Calculated properties

1. Cs6AlAs3 (space group P21/m): r²SCAN+rVV10 mean Cs Bader volume 36.9 Å3, mean Al Bader volume 12.1 Å3, mean As Bader volume 47.2 Å3
2. MgFeCrO<sub>4</sub> (space group P4<sub>1</sub>22, #91): r²SCAN+U mean Mg Bader volume 5.3 Å3, mean Fe Bader volume 7.5 Å3, mean Cr Bader volume 7.6 Å3, mean O Bader volume 13.4 Å3
3. AcCoTcO6 (space group P312): r²SCAN+U mean Co Bader volume 7.1 Å3, mean Ac Bader volume 22.3 Å3, mean Tc Bader volume 9.1 Å3, mean O Bader volume 13.3 Å3
4. CaMg<sub>2</sub>Ge<sub>2</sub> (space group P4/nmm, #129): r²SCAN mean Ca Bader volume 16.1 Å3, mean Mg Bader volume 7.0 Å3, mean Ge Bader volume 40.7 Å3
5. α-magnesium bismuthide: r²SCAN+rVV10 mean Mg Bader volume 8.2 Å3, mean Bi Bader volume 56.7 Å3
6. MgTiCu<sub>4</sub>Zn<sub>2</sub> (space group P4/mmm, #123): r²SCAN mean Mg Bader volume 5.4 Å3, mean Ti Bader volume 10.1 Å3, mean Cu Bader volume 15.7 Å3, mean Zn Bader volume 14.3 Å3
7. BaCaBiSbO<sub>6</sub> (space group P222, #16): r²SCAN mean Ba Bader volume 22.7 Å3, mean Ca Bader volume 12.9 Å3, mean Bi Bader volume 17.0 Å3, mean Sb Bader volume 9.1 Å3, mean O Bader volume 14.5 Å3
8. Pt<sub>2</sub>PdAl (space group Fmmm, #69): r²SCAN mean Pt Bader volume 18.8 Å3, mean Pd Bader volume 15.8 Å3, mean Al Bader volume 5.1 Å3
9. BeP<sub>2</sub> (beryllium diphosphide) (space group P2<sub>1</sub>/c, #14): r²SCAN mean Be Bader volume 2.3 Å3, mean P Bader volume 23.2 Å3
10. K<sub>2</sub>SeS<sub>2</sub> (space group Cmc2<sub>1</sub>, #36): r²SCAN+rVV10 mean K Bader volume 20.9 Å3, mean Se Bader volume 28.2 Å3, mean S Bader volume 32.7 Å3
11. FrCrBr<sub>3</sub> (space group C2/m, #12): r²SCAN+U+rVV10 mean Fr Bader volume 41.9 Å3, mean Cr Bader volume 12.1 Å3, mean Br Bader volume 35.8 Å3
12. AgPt<sub>2</sub>Se<sub>4</sub> (space group Fd-3m, #227): r²SCAN mean Ag Bader volume 24.3 Å3, mean Pt Bader volume 18.5 Å3, mean Se Bader volume 23.7 Å3
13. MgPd9Bi2 (space group P4/mmm): r²SCAN mean Mg Bader volume 5.5 Å3, mean Pd Bader volume 17.3 Å3, mean Bi Bader volume 18.4 Å3
14. monoclinic MnWO4 (space group C2/c): r²SCAN+U mean Mn Bader volume 10.7 Å3, mean W Bader volume 8.9 Å3, mean O Bader volume 12.9 Å3
15. TiWCr4 (space group F-43m): r²SCAN mean Ti Bader volume 9.6 Å3, mean W Bader volume 19.0 Å3, mean Cr Bader volume 12.4 Å3
16. In<sub>3</sub>TeI<sub>7</sub> (space group P3m1, #156): r²SCAN+rVV10 mean In Bader volume 18.3 Å3, mean Te Bader volume 40.7 Å3, mean I Bader volume 45.2 Å3
17. orthorhombic bismuth tantalate: r²SCAN mean Bi Bader volume 19.6 Å3, mean Ta Bader volume 9.1 Å3, mean O Bader volume 13.6 Å3
18. Au2ZnGa2 (space group P63/mmc): r²SCAN mean Au Bader volume 23.8 Å3, mean Zn Bader volume 14.0 Å3, mean Ga Bader volume 15.7 Å3
19. Rb<sub>2</sub>CrCl<sub>2</sub>F<sub>4</sub> (space group I4/mmm, #139): r²SCAN+U mean Rb Bader volume 26.9 Å3, mean Cr Bader volume 6.9 Å3, mean Cl Bader volume 30.3 Å3, mean F Bader volume 16.0 Å3
20. CaCu4Zn (space group F-43m): r²SCAN mean Ca Bader volume 12.1 Å3, mean Cu Bader volume 14.7 Å3, mean Zn Bader volume 16.7 Å3
21. ZrTiNi (space group Pnma): r²SCAN mean Zr Bader volume 16.5 Å3, mean Ti Bader volume 11.7 Å3, mean Ni Bader volume 22.3 Å3
22. HfRuSi (space group P-62m, #189): r²SCAN mean Hf Bader volume 12.8 Å3, mean Ru Bader volume 18.3 Å3, mean Si Bader volume 15.4 Å3
23. MgAg<sub>2</sub>Zn<sub>2</sub>Ga<sub>2</sub> (space group C2/m, #12): r²SCAN mean Mg Bader volume 6.3 Å3, mean Ag Bader volume 20.2 Å3, mean Zn Bader volume 14.6 Å3, mean Ga Bader volume 20.6 Å3
24. Cs<sub>2</sub>Mg(SCN)<sub>4</sub>·2H<sub>2</sub>O (space group C2/c, #15): r²SCAN+rVV10 mean Cs Bader volume 35.4 Å3, mean Mg Bader volume 4.8 Å3, mean C Bader volume 10.3 Å3, mean O Bader volume 17.1 Å3, mean N Bader volume 19.6 Å3, mean H Bader volume 2.6 Å3